Computed values

crystal & symmetry & case & theory & remark & isotropic hyperfine constant a(²⁹Si) [MHz] & axial spin-dipolar term b of the ²⁹Si A-tensor (A∥ = a$_{iso}$ + 2b) [MHz] \\
\hline
4H-SiC & - & Si self-interstitial (Si$_\text{i}$), 4H polytype, charge +1, spin 1/2, about C1 symmetry, nucleus: Si with 4 C at 1.82 to 2.02 Å and 1 Si at 2.36 Å, with the most spin & DFT-HSE06 & this charge is never the stable one; probably depends on the cell's size; sensitive to the k-mesh; rough, as it's sensitive to the k-mesh; the isotropic part lacks core polarization & -27.5 & -5.91 \\
diamond cubic Si & #227 & substitutional Ga adjacent to Co at an interstitial site (Ga$_\text{Si}$–Co$_\text{i}$), charge 0, spin 1, about C3v symmetry, nucleus: Si with 4 Si at 2.35 to 2.36 Å, 4.52 Å from the atom with the most spin, mean of 3 alike & DD-PBE0 on HSE06 geometries & the isotropic part lacks core polarization & -4.06 & -0.60 \\